Simulation summary

| crystal | space group | system | theory | remark | result | observed |
|---|---|---|---|---|---|---|
| BaCo2RuO5 | Cm, monoclinic | - | r2SCAN+U | - | magnetic moment 0.11 μB per atom | - |
| Sr4CaFe5O15 | P4/m, tetragonal | - | DFT-r2SCAN | - | highest magnetic moment on any atom 3.18 μB; magnetisation μ_0M 0.82 T; magnitude of the spin polarisation P at the Fermi energy 3 %; energy by which FM order is favored over the best competing order 29 meV per magnetic atom | - |
| YMgIr2CuZn | Cm | - | DFT-r2SCAN | - | volume per atom 16.4 A^3/atom | - |
| Th3Sb3As | R3c, rhombohedral | (10-10) surface | r2SCAN+rVV10 | may be polar | surface energy σ 1.25 J/m^2 | - |
| InVO4 | I41/a | - | DFT-r2SCAN | - | G 44 GPa; Young's modulus 120 GPa | - |
| HfZrSnO6 | P-1, triclinic | - | r2SCAN+rVV10 | - | computed band gap 2.37 eV | - |
| ScNbOSe3 | Pnma | - | r2SCAN+rVV10 | - | theoretical density 4.81 g cm⁻³; energy above the convex hull of competing phases 161 meV/atom; cohesion energy 5.38 eV per atom; electronic DOS g(E_F) 0.14 per eV per atom | - |
| MgMnCo3Ge | P63mc, hexagonal | (11-20) surface | r2SCAN+rVV10 | - | surface energy σ 2.03 J/m^2 | - |
| olivine LiNiPO4 | - | element: Li | DFT-HSE06 | - | average binding energy per Li atom 5.31 eV; average voltage for complete lithium deintercalation 5.31 V; volume expansion on Li insertion, relative to the empty host 11.6 %; energy above the convex hull of competing phases for the host emptied of all lithium 204 meV/atom; computed band gap after complete Li removal 2.18 eV; specific energy as a positive electrode material in lithium cells 886 Wh/kg | - |
| Mg2MnRuN4 | C2/m, monoclinic | - | DFT-r2SCAN | - | highest magnetic moment on any atom 2.62 μB; magnetisation μ_0M 0.00 T; magnitude of the spin polarisation P at the Fermi energy 0.00 %; energy by which FM order is favored over the best competing order -31 meV per magnetic atom | - |
| GaPO4 | Cmmm, orthorhombic | - | DFT-r2SCAN | - | theoretical density 5.31 g cm⁻³; energy above the convex hull of competing phases 349 meV/atom; cohesion energy 4.89 eV per atom | GaPO4 (α-quartz homeotype, P3121): density = 3.57 g/cm³ (single crystal, 298 K) |
| orthorhombic BaSi2 | Pnma | - | a fit to the RPA's screening (on r2SCAN's bands) | - | inverse screening length 1.15 Å⁻¹ | - |